1. Cu2SnSSe2 [Cmc2_1], (110) slab, 11.8 Å thick: DFT (PBEsol) EA 4.83 eV
2. Au3Cu2 [I4/mmm], (110) slab, 6.0 Å thick: DFT (PBEsol) surface energy σ 1.39 J/m2 [experiment: Cu0.4Au0.6 (alloy): mean surface energy 0.91 J/m² (1123 K)]
3. Cu2HgI4 [P-42m], Ga_Hg center, site fraction 1/4: DFT (PBEsol) (remark: doubtful) net spin magnetic moment per cell 0.481 μB, highest spin magnetic moment among all atomic sites 0.107 μB
4. RbKTlFeO4 [I-4]: evGW0@r2SCAN (remark: not the ground state) computed band-gap energy 1.66 eV
5. AgCuAl2Te4 [I-42m], (100) slab, 15.2 Å thick: HSEsol computed band-gap energy 1.25 eV
6. Pt3SSe2Te3 [Cm], two-dimensional (2D) nanosheet, 1 ML: rev-vdW-DF2 computed band-gap energy 0.98 eV
7. Cs2SnCl2I2 [I4/mmm], (100) slab, 8.3 Å thick: hybrid DFT (HSE06) computed band-gap energy 2.71 eV [experiment: bulk Cs2SnCl2I2 (I4/mmm): optical gap 2.62 eV (powder, diffuse reflectance)]
8. Rb2ZrCl2I4 [C2/m]: DFT (PBEsol) E_f -1.60 eV per atom
9. Hf4Zn2In5 [P2/m]: PET-OMat-S (machine-learned potential) Voigt–Reuss–Hill shear modulus 48.38 GPa, aggregate Young's modulus Y (VRH) 123.2 GPa, frequency of the highest optical mode at Γ in the computed cell 196.7 1/cm, Poisson's ratio (Hill) 0.274, polycrystalline P-wave velocity 3.885 km s⁻¹, S-wave velocity of the polycrystalline material 2.168 km s⁻¹
10. Nb8MoRh7 [Fmmm], close pair: DFT (PBEsol) shortest Mo–Mo distance 3.014 Å
11. Co3Ga2 [P4/mmm], (110) slab, 4.0 Å thick: hybrid DFT (HSE06) computed band-gap energy 0.00 eV
12. WPtAu [P4/nmm]: PET-OMat-S (machine-learned potential) lowest Γ-point phonon frequency excluding acoustic modes (imaginary reported as negative) 31.96 1/cm